{"compound": "(11-20)-oriented 2H-SiC surface", "space_group": "P63mc, hexagonal", "system": "4.6 Å film, hydrogen-capped", "method": "DFT (LDA)", "electron affinity χ [eV]": 2.1}
{"compound": "(110)-oriented zinc blende Si0.5Ge0.5 surface", "space_group": "F-43m, cubic", "system": "3.9 Å film, hydrogen-capped", "method": "DFT-PBE", "electron affinity χ [eV]": 2.8}
{"compound": "(10-10)-oriented InGaAlAs3 surface", "space_group": "P63mc, hexagonal", "system": "7.1 Å film", "method": "DFT-PBEsol", "electron affinity χ [eV]": 4.0}
{"compound": "stishovite (SiO2)", "system": "(001) surface, 6.7 Å film", "expt.": "SiO2 (phase not stated): electron affinity 0.9 eV", "method": "PBE+D4", "electron affinity χ [eV]": 4.7}
{"compound": "(0001)-oriented phenacite-type Ge3N4 surface", "system": "6.2 Å film", "method": "DFT-PBEsol", "electron affinity χ [eV]": 5.0}
{"compound": "(10-10)-oriented wurtzite BN surface", "system": "8.8 Å film", "expt.": "BN (cubic, F-43m): electron affinity -0.3 eV", "method": "DFT-r2SCAN", "electron affinity χ [eV]": 2.3}
{"compound": "(010)-oriented Ca2PbO4 surface", "space_group": "Pbam, orthorhombic", "system": "19.8 Å film", "method": "HSE06@PBE", "electron affinity χ [eV]": 3.5}
{"compound": "(11-20)-oriented CaMg2Bi2 surface", "space_group": "P-3m1, trigonal", "system": "4.8 Å film", "method": "DFT-PBE", "electron affinity χ [eV]": 3.3}